DFT results

formula  space group  system  method  remark  result  experiment
paramontroseite VO2  Pnma  -1.6% biaxial strain in the (010) plane  SOGGA11  -  magnetic moment 0.33 μB/atom  -
CuAgGa2S3Te  Cm, monoclinic  -  r2SCAN  -  electron effective mass 0.14 m_e  -
NbMnCoPt  Pmmm, orthorhombic  -  PBEsol  -  shear modulus (Hill average) 132.7 GPa; Young's modulus (Hill average) 334.7 GPa; Poisson's ratio (Hill average) 0.261; longitudinal speed of sound in a polycrystal 5.698 km/s; transverse speed of sound in a polycrystal 3.241 km/s; elastic Debye temperature 453.8 K  -
TiPdSi  P-62m, hexagonal  -  mBEEF  -  density of states within about 0.2 eV of the Fermi level 0.514 states/eV per atom; energy relative to the Pnma structure 40.18 meV/atom  -
ordered MgSe0.125Te0.875  Pmm2, orthorhombic  uniaxially strained by +4.5% along [010]  LDA  -  hole mass (harmonic mean over directions) 0.373 m_e  -
Al6AsP5  Cm, monoclinic  uniaxially strained by -1% along [001]  LAK  -  hole mass (harmonic mean over directions) 0.404 m_e  -
CoCu4In  F-43m, cubic  (001) in-plane biaxial strain of +0.8%  PBEsol  -  calculated band gap 0.00 eV  -
HgPb2SnS4  C2/m, monoclinic  -  r2SCAN  -  formation energy -0.46 eV/atom  -
Cu2HgPbS3Se  Cm, monoclinic  -  TPSS  doubtful: it includes the strain energy of another functional's geometry  formation energy -0.13 eV/atom  -
AlCo2Cu5  C2/m, monoclinic  -  PET-OMat-S (machine-learned potential)  -  lowest optical phonon at the zone centre (negative if imaginary) 110.3 cm⁻¹  -
AuSnBi  P3m1, trigonal  -  MACE-MPA-0 (machine-learned potential)  -  volume 27.4 Å³/atom  -
PtCu6Tl  P-6m2, hexagonal  -  r2SCAN  -  volume 13.4 Å³/atom  -
NaBaHgBi  F-43m  -  PBEsol  -  calculated band gap 0.63 eV  -
B6NAs5  Pmm2, orthorhombic  -  PBEsol  -  lowest optical phonon at the zone centre (negative if imaginary) -312.1 cm⁻¹  -
Hf4Ir  Ibam  on the lattice of Hf4Co  r2SCAN  -  density of states within about 0.2 eV of the Fermi level 0.939 states/eV per atom  -
C10H12P2O4  P-1, triclinic  -  r2SCAN+D3(BJ)  -  density 1.464 g/cm³; mean distance to the nearest neighbour 1.214 Å; lattice constant a 5.494 Å; lattice constant b 6.262 Å; lattice constant c 8.853 Å; mean distance from the P site to its 2 nearest neighbours 1.413 Å  -
Cd3Zn5Se4Te4  R3m  -  r2SCAN  -  volume 27.9 Å³/atom  -
Y2RuZnC  P4/mmm, tetragonal  -  PBEsol  -  formation energy -0.41 eV/atom  -
Cs2MnCl4 (dicesium manganese tetrachloride)  I4/mmm, tetragonal  -  HSE06  not the ground state  magnetic moment 0.71 μB/atom  -
PtCu2Al3  P4/mmm, tetragonal  -  HSE06  -  calculated band gap 0.00 eV  -
Ta3W2  I4/mmm, tetragonal  -  EAM (force field)  -  elastic constant C44 111.5 GPa; Poisson's ratio (Hill average) 0.319; longitudinal speed of sound in a polycrystal 4.465 km/s; transverse speed of sound in a polycrystal 2.302 km/s; elastic Debye temperature 298.4 K  Ta0.60W0.40 (alloy, A2 (bcc), Im-3m): Debye temperature 291 K (calorimetric, low-temperature limit)
Cu2SnS3 (dicopper tin trisulfide)  Immm, orthorhombic  -  HSE06  doubtful: it includes the strain energy of another functional's geometry  formation energy -0.21 eV/atom  Cu2SnS3 (phase not stated): formation enthalpy -242.6 kJ/mol (298 K, EMF)
Fe2Ru5Si  Pbam  -  PBEsol  not the ground state; without LO-TO splitting  highest zone-center phonon 411 cm-1  -
VAlF5  Immm, orthorhombic  -  PBEsol+DMFT  -  largest lasting moment of a d shell in the paramagnet 2.982 μB; largest instantaneous moment of a d shell 3.002 μB  -
K5PdAgO2  P4/mmm, tetragonal  -  PBEsol  -  formation energy -0.64 eV/atom  -
La6Co2Pd  P-31m, trigonal  -  PBEsol  without LO-TO splitting  highest zone-center phonon 152 cm-1  -
SbNiF6  R-3  -  HSE12s  -  magnetic moment 0.12 μB/atom  -
Cr3Hf2Ta3C8  P2/m  +4.5% uniaxial strain along [001], other dimensions held  HISS  -  calculated band gap 0.00 eV  -
WPbO4  P213  -  r2SCAN  -  electron effective mass 3.04 m_e  -
Ag2CdSiS2Se2  C2, monoclinic  +1.6% biaxial strain parallel to (001), zero out-of-plane strain  mBJ  -  hole mass (harmonic mean over directions) 1.359 m_e  -
Ti3Si4C7  R3m, rhombohedral  under an applied pressure of 3 GPa  PBEsol  -  median energy of the optical transitions 3.675 eV  -
BaMgAg2As2O8  P-3, trigonal  -  PBEsol  -  formation energy -1.62 eV/atom  -